Simulation summary

| Crystal | Space group | Case | Functional | net magnetic moment μ [μB per atom] | expt. |
|---|---|---|---|---|---|
| VSnSe4 | P3m1 | -3% biaxial strain in the (0001) plane | GGA-PBE | 0.18 | - |
| bismuth chromite | R32 | uniaxially strained by -2% along [0001] | PBE+U | 0.60 | unstrained BiCrO3 (C2/c): saturation moment per atom = 0.01 μB (in a saturating field, approximate weak net moment of antiferromagnet, below 120 K) |
| Cd2MnTe3 | Cm | - | LDA | 0.00 | - |
| Fe6PtAg | P4/mmm | - | r²SCAN | 2.18 | - |